| crystal | space group | system | method | remark | result | lab value |
|---|---|---|---|---|---|---|
| 4H-SiC | - | silicon-site rhodium (RhSi), hexagonal Si site, spin moment 0 μB in charge state +1 and 1 μB in charge state 0 | DFT-HSE06 | such values missed their lab check | relaxation energy (charge +1, from the geometry of charge 0) 0.32 eV; Huang Rhys factor (charge +1, from the geometry of charge 0) 4.6; effective phonon energy (charge +1, along the +1/0 configuration coordinate) 59 meV; relaxation energy (charge 0, from the geometry of charge +1) 0.33 eV; Huang Rhys factor (charge 0, from the geometry of charge +1) 4.7; effective phonon energy (charge 0, along the +1/0 configuration coordinate) 60 meV | - |
| amorphous InGaZnO4 of low density (4.75 g/cm³) | - | Ga atom (bonded to 4 O; 3.35 Å from the defect) at interstitial H (charge +1; as a hydroxyl; nearest metals Ga at 2.4 Å, Zn at 2.5 Å, Zn at 2.7 Å, Zn at 2.7 Å and Zn at 3.2 Å) | DFT-r2SCAN | not checked against measurements; a learned potential made the glass; without the cell's charged background, about 0.2 eV higher per unit of positive charge; with the core hole its sign may differ | initial-state Ga 1s binding-energy shift (relative to its element's mean in the defect-free film) 0.09 eV; initial-state Ga 1s binding-energy shift (relative to the same atom without the defect) 0.21 eV | - |
| gas-phase dissociation Ta(NtBu)(NEtMe)2⁺ (rearranged) → Ta(NEtMe)2 + NtBu⁺ (rearranged) | - | - | ωB97M-V//ωB97X-D3(BJ) | not checked against measurements | dissociation energy at 0 K 6.13 eV | - |
| the gas-phase reaction AlEtCl2 → AlCl2 + Et | - | - | ωB97M-V//PBE0-D3(BJ) | not checked against measurements | bond dissociation enthalpy at 298 K 334.4 kJ/mol; Gibbs energy of reaction at 298 K and 1 bar 281 kJ/mol; Gibbs energy of reaction at 500 K and 1 bar 244 kJ/mol; Gibbs energy of reaction at 700 K and 1 bar 207 kJ/mol | - |
| the reaction CH2C(O)CHCO* → CH2C(CH)O* + CO* on Rh(111) | - | - | harmonic transition-state theory on optB88-vdW//rev-vdW-DF2 | the same calculation in rev-vdW-DF2 missed its lab check on barriers | log10 of the forward rate constant in s⁻¹ (200 °C) 5.5; log10 of the forward rate constant in s⁻¹ (300 °C) 7.0; log10 of the forward rate constant in s⁻¹ (400 °C) 8.0; log10 of the backward rate constant in s⁻¹ (300 °C, per site at unit coverages) 3.4 | - |
| H-covered Si(111) | - | reaction Si2H6(g) + H* → Si2H5* + H2(g) (exchange with a surface group; the molecule's Si atom gives one of its own H atoms to the leaving group, and takes the surface's) at a surface Si atom, 1.15 nm² cell | HSE06-D3(BJ)//r2SCAN+rVV10 | its k-points omit Γ, so the gap may be too wide | calculated gap of the thin slab with its surface states (before the step) 1.68 eV; highest occupied level of the slab (before the step, relative to vacuum) -5.24 eV; lowest unoccupied level of the slab (before the step, relative to vacuum) -3.56 eV; calculated gap of the thin slab with its surface states (at the transition state) 1.68 eV; calculated gap of the thin slab with its surface states (after the step, with any gaseous product gone) 1.68 eV; highest occupied level of the slab (after the step, with any gaseous product gone, relative to vacuum) -5.24 eV | - |
| one Br atom on free-standing monolayer h-BN with a four-atom hole (one N and its three neighbours) whose 6 rim atoms are replaced by O | - | at the point of landing | r2SCAN+rVV10 | - | distance from the sheet's mid-plane 2.45 Å; Bader charge of Br -0.05 e; magnetic moment in the PAW sphere of Br 0.64 μB; shortest distance from the guest Br to the sheet's O 3.02 Å; largest displacement of an atom of the sheet 0.06 Å; net spin moment 1 μB | - |
| W | Im-3m, #229 | (210) facet, vicinal to (110), no surface reconstruction | LDA on rescaled PBEsol geometries | not checked against measurements | surface energy 4.14 J/m2 | W (bcc, Im-3m): mean surface energy = 2.8 J/m² |
| substrate-free Hf0.5Zr0.5O2 film 8 cation layers thick, cut parallel to the (110) plane of the monoclinic P21/c crystal | - | alternating Hf/Zr planes, under +1.5% in-plane biaxial strain, no adsorbates | one-shot HSE06 on r2SCAN+rVV10 orbitals and geometries | not checked against measurements | surface energy (mean of both faces, relative to the equally strained crystal) 1.40 J/m2; energy relative to the bulk monoclinic (P21/c) phase without strain 442.9 meV per cation; energy of the equally strained crystal that it was cut from relative to the bulk monoclinic (P21/c) phase without strain 12.9 meV per cation | - |
| methylated a-SiO2 slab modeling SiOCH, bearing 2.8 Si-CH3 groups and 1.4 OH groups per nm² | - | inhibitor layer of trimethoxy(propyl)silane (bound by Si(nPr)(OMe)3 + H* → SiC5H13O2* + CH4O), 1.45 nm² supercell | ωB97M-V//r2SCAN+rVV10 | r2SCAN+rVV10 missed its lab check on layers' densities and losses; another form might fill its gaps; one patch of a glass that a learned potential made; the slab may have a lower form; this layer may not form | reaction energy per added molecule (from 0 to 0.7 per nm²) -0.81 eV; reaction energy per added molecule (from 0.7 to 1.4 per nm²) 0.43 eV | - |
| gas-phase reaction GeMe3 → GeMe2 + Me | - | - | a collision-limit estimate on CCSD(T)//PBE0-D3(BJ) | not checked against measurements; a structure keeps a stray imaginary mode | log10 of an upper bound on the high-pressure rate constant in s⁻¹ (200 °C) -4.1; log10 of an upper bound on the high-pressure rate constant in s⁻¹ (300 °C) -0.3; log10 of an upper bound on the high-pressure rate constant in s⁻¹ (400 °C) 2.3 | - |
| gas-phase dissociation AlMe3(NH3) → AlMe2(NH3) + CH3 | - | - | CCSD(T)//ωB97X-D3(BJ) | not checked against measurements | bond dissociation energy at 0 K 3.66 eV | - |
| Ru (0001), bare | - | tricarbonyl(trimethylenemethane)ruthenium adsorbed on a full inhibitor layer of acetic acid (bound by AcOH → C2H3O2* + ½ H2; 7.6 per nm²), less one molecule per cell,, 1.57 nm² slab cell, gas phase at 10 Pa | transition-state theory on rev-vdW-DF2//r2SCAN+rVV10 | not checked against measurements; the inhibitors move aside, over an unknown barrier; with estimated vibrations | log10 of the equilibrium fractional coverage by the intact molecule, ignoring reactions (250 °C) -11.4 | - |
| corundum (Al2O3) | - | carbon-oxygen pair (C_{Al}–O_{i}), charge +2, spin 1/2, about C1 symmetry, nucleus: O with 4 Al at 1.84 to 2.10 Å, 2.27 Å from the atom with the most spin | r2SCAN on HSE06 geometries | in a test radical the isotropic part was over 25% off the all-electron value | isotropic ¹⁷O hyperfine coupling a -28.1 MHz; axial ¹⁷O hyperfine coupling b (A∥ = a + 2b) -16.8 MHz | - |
| dissociative electron ionisation of an isolated SbClBr molecule into SbCl⁺, atomic bromine and 2 outgoing electrons | - | - | CCSD(T)//ωB97X-D3(BJ) | not checked against measurements | thermochemical threshold energy at 0 K 10.98 eV | - |
| O vacancy near the interface of a-Al2O3 on In2O3(001) in the bixbyite (Ia-3) structure | - | 0.1 Å into the bixbyite In2O3 from interface 2, total charge 0, reaction: the O vacancy + H2 → 2 H on its cations | DFT-r2SCAN | one path at one site in one model; may include a change elsewhere in the stack; not checked against measurements | reaction energy (final less initial state) -0.75 eV | - |
| bare TiN(100) slab | - | RuO4 adsorbed on a full inhibitor layer of acetylacetone (enol) (bound by Hacac → C5H7O2* + ½ H2; 3.4 per nm²), 1.78 nm² supercell | transition-state theory on optB88-vdW//r2SCAN+rVV10 | not checked against measurements; each molecule is taken to wait as the bound ion; it binds more strongly between the inhibitors; its electronic state is in doubt; the adsorbed precursor is ionized, so this holds only at about one per cell; with estimated vibrations | Arrhenius activation energy of molecular desorption (250 °C) 1.43 eV; log10 of the rate constant of molecular desorption in s⁻¹ (150 °C) -1.6; log10 of the rate constant of molecular desorption in s⁻¹ (250 °C) 1.6; log10 of the rate constant of molecular desorption in s⁻¹ (350 °C) 3.8 | - |
| SnO2 (space group P42/mnm) with 2.08% of the Sn atoms replaced by Ge (5.7×10²⁰ cm⁻³) | - | without spin-orbit coupling, periodic arrangement of neutral dopant atoms, undoped bulk r2SCAN cell dimensions | LAK on r2SCAN geometries | not checked against measurements | shift of the valence band edge on doping (aligned at the host's cores) 0.030 eV; spectral weight kept by the valence band edge 98 %; share of the valence band edge on Ge 0.0 %; shift of the conduction band edge on doping (aligned at the host's cores) -0.043 eV; spectral weight kept by the conduction band edge 100 %; share of the conduction band edge on Ge 1.5 % | - |
| gas-phase dissociation GaH2Me → GaH2 + CH3 | - | - | B2GP-PLYP-D3(BJ)//ωB97X-D3(BJ) | not checked against measurements | bond dissociation energy at 0 K 3.18 eV | - |
| gas-phase reaction ZnMe(NHiPr) → ZnMe + NHiPr | - | - | a collision-limit estimate on PBE0-D3(BJ) | not checked against measurements | log10 of an upper bound on the high-pressure rate constant in s⁻¹ (200 °C) -16.2; log10 of an upper bound on the high-pressure rate constant in s⁻¹ (300 °C) -10.1; log10 of an upper bound on the high-pressure rate constant in s⁻¹ (400 °C) -5.9 | - |
| Br-loss channel forming TaCl3Br⁻ in DEA to gaseous TaCl3Br2 | - | - | ωB97M-V//ωB97X-D3(BJ) | not checked against measurements; far from the other functionals; a ground state's spin is unsure | thermochemical threshold energy at 0 K 0.71 eV | - |
| Mn at the Σ3 (111)[1-10] symmetric tilt grain boundary of bcc Mo | - | 0.69 nm² per solute atom | RPBE | the same calculation in r2SCAN missed its lab check | segregation energy from a substitutional site in bulk Mo (negative if bound) (most stable site) -0.83 eV | - |
| the gas-phase ion-pair formation e⁻ + MnBr → Mn⁺ + Br⁻ + e⁻ | - | - | PBE0-D3(BJ)//ωB97X-D3(BJ) | not checked against measurements | thermochemical threshold energy at 0 K 7.05 eV | - |
| amorphous oxide of Ga and Zn in the atomic ratio 2:1 | - | Ga atom (neighbours O at 1.82, 1.84 and 1.85 Å; nearest metal Ga at 2.75 Å; 1.92 Å from the defect) with the most spin in its sphere at an O vacancy holding one H (charge 0; as H on metal; the missing O was bonded to 3 Ga; nearest metals Ga at 1.6 Å, Ga at 1.9 Å, Ga at 2.1 Å, Ga at 3.6 Å and Ga at 3.6 Å) | HSE06 on r2SCAN geometries | a learned potential made the glass; this form is never the stable one in HSE06 | net s spin on the atom (in its PAW sphere) 0.070 electrons; net p spin on the atom (in its PAW sphere) 0.092 electrons; net d spin on the atom (in its PAW sphere) 0.015 electrons | - |